Simulation summary

At the DFT-r2SCAN level, C₄Mo₃Ta₃ [#99] shows a length of lattice vector a of 3.117 Å, a c of 12.55 Å, a volumetric mass density of 11.96 g/cm³, an avg. NN distance rNN of 2.112 Å and a shortest interatomic contact of 2.052 Å.

According to DFT-PBEsol, Hf substituting for Ti (site 1 of 2) in Ti3V2CrC6 [C2/m] (1 in 6) (remark: doubtful) has a length of lattice vector a of 15.45 Å, a b of 2.982 Å, a c of 5.178 Å, a mean dopant–neighbour distance over the 6 closest atoms of 2.194 Å and a ΔV/V (per-atom volumes) of 2.351 %.

According to DFT-HSE06, Pt_Si in magnesium metasilicate post-perovskite (16.7% Pt) has a length of lattice vector a of 2.741 Å, a b of 9.158 Å, a c of 6.740 Å, a mean dopant–neighbour distance over the 6 closest atoms of 1.980 Å and a ΔV/V (per-atom volumes) of 4.709 %.

At the DFT-r2SCAN level, FeIr₈ [#139] shows a length of lattice vector a of 8.118 Å, a c of 3.827 Å, a volumetric mass density of 20.99 g/cm³, an avg. NN distance rNN of 2.694 Å and a shortest interatomic contact of 2.689 Å.

At the DFT-HSE06 level, KHS [R3m] shows a length of lattice vector a of 4.987 Å, a c of 9.928 Å, a volumetric mass density of 1.681 g/cm³, an avg. NN distance rNN of 1.863 Å and a shortest interatomic contact of 1.344 Å. Experimentally, KHS (R-3m) has a density of 1.69 g/cm³.

According to DFT-r2SCAN, Na substituting for Zn in ZnSnSb2 [I-42d] (1 in 8) has a length of lattice vector a of 6.333 Å, a c of 12.83 Å, a mean dopant–neighbour distance over the 4 closest atoms of 2.875 Å and a ΔV/V (per-atom volumes) of 1.903 %.

According to DFT-r2SCAN, Nb2Rh5Pt5 [C2/m] has a length of lattice vector a of 11.65 Å, a b of 3.889 Å, a c of 8.750 Å, a volumetric mass density of 15.58 g/cm³, an avg. NN distance rNN of 2.707 Å and an angle β between the conventional lattice vectors a and c of 115.7 degrees.

At the r2SCAN+D3(BJ) level, Br₂Se₂Zr [#2] shows a length of lattice vector a of 6.799 Å, a b of 7.091 Å and a c of 7.333 Å.

At the DFT-r2SCAN level, BPd₆ [#15] shows a length of lattice vector a of 4.941 Å, a b of 8.531 Å and a c of 9.448 Å.

According to HSE06+D3, ClH₂La [#166] has a length of lattice vector a of 3.985 Å, a c of 30.32 Å, a volumetric mass density of 4.216 g/cm³, an avg. NN distance rNN of 2.472 Å and a mean interlayer spacing ⟨d⟩ of 10.11 Å.

According to DFT-PBEsol, barium iron tantalate [#123] (remark: not the ground state) has a length of lattice vector a of 3.977 Å and a c of 8.279 Å.

At the DFT-HSE06 level, Bi₄O₁₁V₂ [#2] shows a length of lattice vector a of 5.747 Å, a b of 5.752 Å and a c of 8.268 Å.